First-principles data

DFT (r2SCAN) run on O5TiW (I4mm, No. 107) (remark: doubtful: it includes the strain energy of another functional's geometry) finished: energy of formation = -2.57 eV per atom
PET-OMat-S (machine-learned potential) run on AlN3Sc2 (C2/m, No. 12) finished: energy of formation = -1.65 eV per atom
MACE-MPA-0 (machine-learned potential) run on Al3Co2Ti (P-3m1, No. 164) finished: energy of formation = -0.21 eV per atom
PBE+D3(BJ) run on MoReS3Se (P3m1, No. 156) finished: energy of formation = -0.64 eV per atom
PET-OMat-S (machine-learned potential) run on ZrHfN2 (Pmmn) finished: energy of formation = -1.78 eV per atom
PW91 run on ordered In0.5Al0.5As (P-6m2, No. 187) finished: energy of formation = -0.08 eV per atom
PET-OMAD-S (machine-learned potential) run on TaNbC2 (P-6m2) finished: energy of formation = -0.44 eV per atom
DFT-PBEsol run on CoCuNi2 (P2/m, No. 10) finished: energy of formation = 0.08 eV per atom
PET-OMat-S (machine-learned potential) run on ScNbCo2Sn2 (R3m) finished: energy of formation = -0.34 eV per atom
DFT-PBE run on GeZr2O6 (C222) finished: energy of formation = -2.69 eV per atom
PBE+U run on B2Fe2O6Sr (I4/mcm, No. 140) finished: energy of formation = -2.48 eV per atom
DFT-PBE run on BaO4RuSr (I4mm, No. 107) (remark: doubtful: it includes the strain energy of another functional's geometry) finished: energy of formation = -2.04 eV per atom